[DFT (r2SCAN)] Cs2NbF6 (#12): saturation magnetic polarisation Js = 0.067 T
[DFT (r2SCAN)] FeB (Cmcm): saturation magnetic polarisation Js = 1.39 T, spin polarization at the Fermi level = -48 % [experimental value: FeB (Pnma): saturation moment per atom 0.56 μB (extrapolated to 0 K)]